CsCOF3 (cesium trifluoromethanolate) (space group P21/c), electrons in the conduction band by r²SCAN+SOC => absolute Seebeck coefficient S(T = 600 K) at doping level N = 1e+18 cm⁻³ -506 uV/K, absolute Seebeck coefficient S(T = 600 K) at doping level N = 1e+19 cm⁻³ -310 uV/K, absolute Seebeck coefficient S(T = 600 K) at doping level N = 1e+20 cm⁻³ -133 uV/K
AuAgTeSe3 (space group P21/m), electrons in the conduction band by HSE06+SOC => absolute Seebeck coefficient S(T = 600 K) at doping level N = 1e+18 cm⁻³ -108 uV/K, absolute Seebeck coefficient S(T = 600 K) at doping level N = 1e+19 cm⁻³ -276 uV/K, absolute Seebeck coefficient S(T = 600 K) at doping level N = 1e+20 cm⁻³ -150 uV/K, absolute Seebeck coefficient S(T = 600 K) at doping level N = 1e+21 cm⁻³ -68 uV/K
AlAgSeS (space group I212121), hole carriers by HSE06+SOC => absolute Seebeck coefficient S(T = 600 K) at doping level N = 1e+18 cm⁻³ 763 uV/K, absolute Seebeck coefficient S(T = 600 K) at doping level N = 1e+19 cm⁻³ 564 uV/K, absolute Seebeck coefficient S(T = 600 K) at doping level N = 1e+20 cm⁻³ 369 uV/K, absolute Seebeck coefficient S(T = 600 K) at doping level N = 1e+21 cm⁻³ 184 uV/K
SrCaO2 (space group P4/mmm), electrons by r²SCAN+SOC => absolute Seebeck coefficient S(T = 600 K) at doping level N = 1e+18 cm⁻³ -617 uV/K, absolute Seebeck coefficient S(T = 600 K) at doping level N = 1e+19 cm⁻³ -419 uV/K, absolute Seebeck coefficient S(T = 600 K) at doping level N = 1e+20 cm⁻³ -227 uV/K, absolute Seebeck coefficient S(T = 600 K) at doping level N = 1e+21 cm⁻³ -76 uV/K